{"formula": "C40 TaSi2", "sg": "P6422, #181", "xc": "RPBE//rev-vdW-DF2", "harmonic enthalpy of formation at 298 K [eV/atom]": -0.452}
{"formula": "Si0.5Ge0.5(100)-(2×1):Cl (one Cl per dimer atom)", "case": "etch step (*Ge)2(*GeCl)SiCl + HCl(g) → (*Ge)2SiCl2 + *GeHCl (HCl breaking the Si-Ge dimer bond), cleavage of the 2.46 Å bond of the Si initially coordinated by Cl at 2.04 Å and Ge at 2.38, 2.39 and 2.46 Å, cell area 1.22 nm²", "xc": "r²SCAN+rVV10", "remark": "one random arrangement of the alloy", "length of the new Si-Cl bond in the product [Å]": 2.05, "length of the new Ge-H bond in the product [Å]": 1.56}
{"formula": "the gas-phase reaction CuCl(PEt3) → CuCl + PEt3", "xc": "a collision-limit estimate on PBE0-D3(BJ)", "remark": "not checked against measurements", "log10 of an upper bound on the high-pressure rate constant in s⁻¹ (200 °C)": -7.7, "log10 of an upper bound on the high-pressure rate constant in s⁻¹ (300 °C)": -3.2, "log10 of an upper bound on the high-pressure rate constant in s⁻¹ (400 °C)": 0.0}
{"formula": "gas-phase dissociative ionization e⁻ + Ti(NEtMe)3 → Ti(NEtMe)2 + NEtMe⁺ (rearranged) + 2 e⁻", "xc": "B2GP-PLYP-D3(BJ)//ωB97X-D3(BJ)", "remark": "not checked against measurements", "thermochemical threshold energy at 0 K [eV]": 8.78}
{"formula": "GaMe2Cl adsorbed on α-cristobalite SiO2(101) with 4.9 single silanols per nm²", "case": "undissociated, 0.61 molecules/nm²", "xc": "r²SCAN+rVV10", "shortest bond from adsorbate Ga to surface O [Å]": 2.13, "shortest hydrogen bond (O-H···Cl, from the surface's H to the acceptor) [Å]": 2.21, "largest change in Ga-Cl bond length on adsorption [Å]": 0.110}
{"formula": "an extra In atom in amorphous SiO2 with one OH group to six Si", "case": "charge +3, Fermi level at mid-gap, mean over cells' lowest sites", "xc": "r²SCAN+rVV10 on r²SCAN geometries", "remark": "not checked against measurements; the glass is a bond-switching model; the glass settled further in some cells", "solution energy (against bulk In) [eV]": 5.54, "solution energy (against a free In atom) [eV]": 2.89}
{"formula": "CuAu-I ordered In0.5Ga0.5As", "case": "(Si_Ga + H_i) complex, In and Ga in alternate (001) planes (the real alloy is mostly random), charge 0, Cs symmetry, local vibrational mode: the 3rd highest of 5, a bend or wag of H across its bond to Si", "xc": "DFT (r2SCAN)", "harmonic wavenumber [cm-1]": 816, "harmonic wavenumber (64-site cell, one k-point) [cm-1]": 821, "harmonic wavenumber (D in place of the defect's H) [cm-1]": 583}
{"formula": "CH2NH(ads) on Al3Ti(110) with Al termination", "xc": "detailed balance with unit sticking on RPBE//rev-vdW-DF2", "remark": "the same calculation in rev-vdW-DF2 missed its lab check on binding energies", "log10 of the desorption rate constant in s⁻¹ (200 °C)": 9.8, "log10 of the desorption rate constant in s⁻¹ (300 °C)": 11.2, "log10 of the desorption rate constant in s⁻¹ (400 °C)": 12.1}
{"formula": "an O vacancy near the interface of amorphous SiO2 on amorphous InGaZnO4", "case": "1.2 Å into the amorphous InGaZnO4 from interface 2, at a site bonded to 3 In", "xc": "hybrid DFT (HSE06)", "remark": "one site in one model; a metastable level; the glass itself may hold the carrier; this method missed its lab check", "transition level above valence band of amorphous InGaZnO4 (+1/0) [eV]": 1.78, "transition level below conduction band of amorphous InGaZnO4 (+1/0) [eV]": 0.84, "transition level above valence band of amorphous SiO2 (+1/0) [eV]": 2.94, "transition level below conduction band of amorphous SiO2 (+1/0) [eV]": 4.53}
{"formula": "rutile GeO2", "case": "H_O", "xc": "DFT (r2SCAN)", "unpaired electrons (charge +1)": 0.0, "unpaired electrons (charge 0)": 1}
{"formula": "beta-Ga2O3", "sg": "C2/m, #12", "case": "N_O, three-coordinate oxygen site (two Ga_tet neighbors), defect charge +1, N relaxed off-center, electron–phonon scattering not included, 1 × 10²⁰ defects per cm³, isotropic average", "xc": "PBEsol (partly with r²SCAN force constants) + T-matrix and Boltzmann transport", "remark": "the same calculation in r2SCAN missed its lab check on dopants that give free carriers", "lattice thermal conductivity at 300 K (with only the defect's mass change) [W/(m K)]": 17.0}
{"formula": "amorphous HfO2 with 6.7 OH per nm²", "case": "reaction [C4H9S]* + HfCl4 → Cl* + [C4H9S]HfCl3 at a full inhibitor layer of butanethiol (bound by BuSH + OH* → C4H9S* + H2O; 3.3 per nm²), 1.19 nm² cell, gas at 10 Pa", "xc": "transition-state theory on rev-vdW-DF2//r²SCAN+rVV10", "remark": "not checked against measurements; from a constrained structure, not a true saddle; one patch of a glass that a learned potential made; the products lie above the transition state; with estimated vibrations", "log10 of the net rate per site in s⁻¹, ignoring competing reactions (150 °C)": 0.3, "log10 of the net rate per site in s⁻¹, ignoring competing reactions (250 °C)": 0.5, "log10 of the net rate per site in s⁻¹, ignoring competing reactions (350 °C)": 0.2}
{"formula": "thermal atomic layer deposition of ruthenium from Ru(2,4-dimethylpentadienyl)2 and O3 on the Ru(0001) surface", "case": "doses: 10 Pa for 2 s then 100 Pa for 10 s, with 5 s purges, dmpd: 2,4-dimethylpentadienyl", "xc": "a mean-field microkinetic model on RPBE//rev-vdW-DF2 (worse than guessing on published processes)", "remark": "this model missed its lab check; the model has no sink for the precursor's carbon, so any that stays limits growth; etching; that may be false, as this functional puts deposition too far uphill; etching may be this functional's error", "net Ru growth per cycle (400 °C) [atoms/nm²]": -1.1}
{"formula": "a-InGaZnO (In:Ga:Zn = 1:1:2)", "case": "Ga atom (bonded to 4 O; 3.07 Å from the defect) at interstitial H (charge -1; as a hydroxyl; nearest metals Zn at 2.3 Å, In at 2.5 Å, In at 2.8 Å, Zn at 2.8 Å and Ga at 3.1 Å)", "xc": "HSE06 on r²SCAN geometries", "remark": "such values missed their lab check; a learned potential made the glass; it may ionize in a larger cell; metals trap two of the electrons, and in HSE06 such forms are almost never as stable as charge +1; includes a lasting rearrangement of the glass; the sign means little, as η is near 1", "quadrupole coupling C_Q of ⁷¹Ga [MHz]": 10.0}
{"formula": "gas-phase reaction Hf(MeCp)(OtBu)3 → Hf(MeCp)(OtBu)2 + OtBu", "xc": "a collision-limit estimate on PBE0-D3(BJ)", "remark": "not checked against measurements", "log10 of an upper bound on the high-pressure rate constant in s⁻¹ (200 °C)": -30.2, "log10 of an upper bound on the high-pressure rate constant in s⁻¹ (300 °C)": -21.3, "log10 of an upper bound on the high-pressure rate constant in s⁻¹ (400 °C)": -15.0}
{"formula": "SiH3N(CH3)2* decomposition to N(CH3)2* + SiH3* on an Ni-terminated δ-Ni2Si(100) slab with axes labelled so that b < a < c", "xc": "harmonic transition-state theory on rev-vdW-DF2", "remark": "this method missed its lab check on barriers; it probably has a faster way to split", "log10 of the forward rate constant in s⁻¹ (200 °C)": 3.4, "log10 of the forward rate constant in s⁻¹ (300 °C)": 5.1, "log10 of the forward rate constant in s⁻¹ (400 °C)": 6.3, "log10 of the backward rate constant in s⁻¹ (300 °C, per site at unit coverages)": 2.7, "log10 of the reaction probability per collision from the gas (300 °C)": 0.0}